First-principles data

Cd4SnSe2Te3 (Imm2) was studied in PET-OMAD-S (machine-learned potential), where its enthalpy of formation equals -0.3 eV atom⁻¹.

Sc2Fe9Ga (P4/mmm) was studied in PET-OMat-S (machine-learned potential), where its enthalpy of formation equals 0.0 eV atom⁻¹.

ScInTe3 (Cmc21) was studied in MACE-MPA-0+D3(BJ) (machine-learned potential), where its enthalpy of formation equals -0.7 eV atom⁻¹.

Nb5Cd (Cmmm) was studied in HSE06, where its enthalpy of formation equals 0.1 eV atom⁻¹.

Within r2SCAN+SOC, Ba5Mg (P-62m) is found to have an enthalpy of formation of 0.1 eV atom⁻¹.

RuCoNi (P3m1) was studied in RPA@PBEsol (remark: doubtful: it includes the strain energy of another functional's geometry), where its enthalpy of formation equals 0.1 eV atom⁻¹.

TiIrCo4 (F-43m) was studied in PET-OMat-S (machine-learned potential), where its enthalpy of formation equals -0.2 eV atom⁻¹.

Within r2SCAN+SOC, ordered Nb0.8Ta0.2C (I4/m) is found to have an enthalpy of formation of -0.7 eV atom⁻¹.

Within HSE06, TiNiAl6 (C2) (remark: doubtful: it includes the strain energy of another functional's geometry) is found to have an enthalpy of formation of -0.3 eV atom⁻¹.

Within PBEsol, RbTlIn2ICl3 (Pm) is found to have an enthalpy of formation of -1.0 eV atom⁻¹.

Within RPA@r2SCAN, silicon disulfide (P63/mmc) is found to have an enthalpy of formation of -0.3 eV atom⁻¹. In the lab, SiS2 (Ibam) shows a formation enthalpy of -250.6 kJ/mol (298 K).

Nb2Co8NiGa (P3m1) was studied in PBEsol, where its enthalpy of formation equals -0.1 eV atom⁻¹.

Within AM05, TaRh2 (Immm) (remark: doubtful: it includes the strain energy of another functional's geometry) is found to have an enthalpy of formation of -0.4 eV atom⁻¹.

Within r2SCAN+rVV10, NbSn3Se8 (P3m1) is found to have an enthalpy of formation of -0.5 eV atom⁻¹.

Mo4NiGaC2 (P-6m2) was studied in mBEEF, where its enthalpy of formation equals 0.0 eV atom⁻¹.

Ag7Cu (P4/mmm) was studied in MS2 (remark: doubtful: it includes the strain energy of another functional's geometry), where its enthalpy of formation equals 0.0 eV atom⁻¹.

Within AM05, YZnAl4 (F-43m) is found to have an enthalpy of formation of -0.1 eV atom⁻¹.

LaPdAs (P-6m2) was studied in AM05, where its enthalpy of formation equals -1.2 eV atom⁻¹.

LiCrTe2 (R-3m) was studied in HSE06, where its enthalpy of formation equals -0.6 eV atom⁻¹.

Within r²SCAN, CrV2Te4 (Cm) (remark: doubtful: it includes the strain energy of another functional's geometry) is found to have an enthalpy of formation of -0.4 eV atom⁻¹.

Within LAK, Ge7Si2C3 (P3m1) is found to have an enthalpy of formation of 0.6 eV atom⁻¹.

MgNi2Al (P63/mmc) was studied in LDA, where its enthalpy of formation equals -0.3 eV atom⁻¹.

Within r²SCAN, W2AlInS8 (Cm) is found to have an enthalpy of formation of -0.7 eV atom⁻¹.

Pb2Mn2STe3 (C2/m) was studied in r²SCAN (remark: not the ground state), where its enthalpy of formation equals -0.5 eV atom⁻¹.